Calculated properties

According to DD-PBE0, one F atom replacing one O atom in amorphous In-Zn oxide (In:Zn atomic ratio 1:3) (at the oxygen position bound to zinc at 1.95, 2.00 and 2.03 Å and to indium at 2.05 Å before defect formation) (remark: a learned potential made the glass; not checked against measurements; one site in one model; includes a lasting rearrangement of the glass) has a Fermi level, counted upwards from the conduction band minimum, at which the ion takes two electrons and parts into a neutral O vacancy and a distant ion (charge +1) of 0.27 eV.
According to rev-vdW-DF2, Rh(acac)(CO)$_{2}$ on Rh(211) at a precoverage of 4.5 Si per nm² (1.78 nm² cell, acac: acetylacetonate) has a shortest bond from adsorbate Rh to surface Si of 2.37 Å, a shortest bond from adsorbate Rh to surface Rh of 2.67 Å, a shortest bond from adsorbate C to surface Rh of 2.02 Å, a shortest bond from adsorbate O to surface Si of 1.69 Å, a shortest bond from adsorbate O to surface Rh of 2.05 Å and a longest C-C bond length within the adsorbate of 1.52 Å.
At the GGA-PBEsol level, polar orthorhombic (Pca21) ZrO2 with Be on 3.12% of the cation sites and compensating vacancies on 1.56% of the O sites ((111) film at -2% biaxial strain, one quasi-random Zr31BeO63 cell, lowest unconstrained path found for polarization reversal in 32 formula units) (remark: not checked against measurements; the path passes a structure below both polar states) shows a switching barrier of 16.8 meV per formula unit.
At the r²SCAN+rVV10//rev-vdW-DF2 level, the reaction HCOOH* → HCO* + OH* on Mo(321) precovered with 1.8 acac per nm² (1.67 nm² cell, acac: acetylacetonate) (remark: the same calculation in rev-vdW-DF2 missed its lab check on clean surfaces' barriers; the layer has a lower arrangement that the search missed; any barrier to entering the layer is left out) shows an energy of the transition state relative to the gas-phase reactant of -1.76 eV.
At the LAK on r²SCAN geometries level, an O atom (bonded to 3 In at 2.07 to 2.11 Å) in amorphous In-Zn-O with In:Zn = 5:1 (non-defective cell, melt-quench realization 6) (remark: such values missed their lab check; a learned potential made the glass) shows a quadrupole coupling C_Q of ¹⁷O of 5.55 MHz.
At the r²SCAN + harmonic transition-state theory level, V_O near an interface of the Al-doped HfO$_{2}$/SiO$_{2}$/Si(001) stack (0.2 Å into the amorphous HfO2 from interface 3, the second interface of SiO2 with HfO2, total charge +1, reaction: H in the O vacancy → the vacancy + H on a nearby anion) (remark: one path at one site in one model; an end point may not be fully relaxed; the products have a lower arrangement; only H's modes are counted; no tunnelling; not checked against measurements) shows a kinetic isotope effect on the reverse rate, hydrogen over deuterium (at 125 °C) of 4.3 and a kinetic isotope effect on the reverse rate, hydrogen over deuterium (at 400 °C) of 2.6.
According to ωB97M-V//r²SCAN+rVV10, HNMe2 adsorbed on GaN(10-10), with one OH on each top Ga and one H on each top N (molecular adsorbate, areal density 1.01 nm⁻²) (remark: not checked against measurements) has an adsorption energy (negative if bound) of -0.63 eV.
According to RPBE, an interstitial F atom complexed with an In substitutional in germanium (Ge) (measured lattice, 0 charge state, C1 (approximately Cs) symmetry) (remark: the cell may be too small) has a bond length F-Ge (at the defect, 64-site cell, one k-point) of 1.897 Å.
At the rev-vdW-DF2 level, surface decomposition of CH$_{3}$CHCH$_{3}$* to CH$_{3}$CCH$_{3}$* + H* on the Al termination of Ni$_{2}$Al$_{3}$(10$\bar{1}$1) shows a C-H distance in the transition state (breaking bond) of 2.13 Å, a magnitude of the transition state's imaginary frequency (rigid slab) of 482 cm-1, a net Bader charge on the adsorbate in the transition state of -1.25 e and a zero-point correction to the forward barrier of -0.20 eV.
At the HSE06 on r²SCAN geometries level, an In atom (bonded to 6 O; 2.92 Å from the defect) at interstitial H (charge +1; as a hydroxyl; nearest metals Zn at 2.4 Å, Ga at 2.5 Å, Zn at 2.5 Å, In at 2.9 Å and In at 3.1 Å) in a-InGaZnO (In:Ga:Zn = 3:2:1) (remark: such values missed their lab check, which had only other elements; a learned potential made the glass) shows a quadrupole coupling C_Q of ¹¹⁵In of 181 MHz.
According to PBEsol at r²SCAN's lattice, Mg on Si's site next to S on C's site in 4H-SiC in P63mc (4H polytype, charge 0, C3v symmetry, local vibrational mode: the 3rd highest of 3, mostly of atoms other than the defect's Mg, in a phonon gap) (remark: its lab check passed, but had no case like this) has a harmonic wavenumber of 682 cm-1.
At the PBEsol on r²SCAN geometries level, Os migration by the interstitial mechanism in ZrSi2 in Cmcm (axes c < a < b) (remark: not checked against measurements) shows a migration barrier (along [100]) of 3.61 eV, a upper bound on the migration barrier (within the (010) plane) of 3.71 eV, a upper bound on the migration barrier (in all three dimensions) of 6.33 eV and a solution energy at the highest saddle (against bulk Os) of 3.59 eV.
At the RPBE//rev-vdW-DF2 level, the balanced reaction WCl$_{6}$(g) + 6 Zn(C$_{2}$H$_{5}$)$_{2}$(g) ⟶ W(s) + 3 H$_{2}$(g) + 6 C$_{2}$H$_{4}$(g) + 6 Zn(C$_{2}$H$_{5}$)Cl(g) (remark: this method missed its lab check, putting depositions too far uphill) shows an electronic reaction energy of -0.46 eV, a reaction free energy with each gas at 1 bar (200 °C) of -6.71 eV, a reaction free energy with each gas at 1 bar (300 °C) of -7.83 eV and a reaction free energy with each gas at 1 bar (400 °C) of -8.94 eV.
According to r²SCAN ΔSCF on r²SCAN+rVV10 geometries, an O atom (in C5CrO5; bonded to C; 5.1 Å above the adsorbate-free surface's top heavy atom) of the adsorbed product of the step Cr(CO)6 → Cr(CO)5* + CO on (0001) surface of β-Si$_{3}$N$_{4}$ with NH$_{2}$ and NH coverages of 6.0 and 6.0 nm⁻² (0.67 nm⁻² coverage) (remark: not checked against measurements; the product may have lower forms) has a core-level O 1s binding-energy shift (relative to O bonded to C in gaseous Cr(CO)6) of -3.10 eV, an initial-state part of the O 1s shift (relative to O bonded to C in gaseous Cr(CO)6) of -2.26 eV and a final-state (screening) part of the O 1s shift (relative to O bonded to C in gaseous Cr(CO)6) of -0.84 eV.
According to r²SCAN, an O atom (bonded to 1 Ga and 3 Zn; 3.74 Å from the defect) at an O vacancy (charge +2; the missing O was bonded to 4 Zn; nearest metals Zn at 1.9 Å, Zn at 2.1 Å, Zn at 2.4 Å, Zn at 3.0 Å and Zn at 3.3 Å) in amorphous Ga-Zn-O with Ga:Zn = 1:2 (remark: such values missed their lab check; a learned potential made the glass) has a quadrupole coupling C_Q of ¹⁷O of 3.41 MHz and a field-gradient asymmetry η of 0.58.
At the rev-vdW-DF2 level, the reaction RhF6* → RhF5* + F* on Si-terminated MnP-type RhSi(011) (axes b < a < c) precovered with 7.6 CH3 per nm² (lateral cell area: 1.58 nm²) (remark: this method missed its lab check on clean surfaces' barriers; the layer rearranges into a higher form than its reference, and a lower one may exist; the search may have missed a lower arrangement of the layer; any barrier to entering the layer is left out) shows an energy of the transition state relative to the gas-phase reactant of -4.50 eV.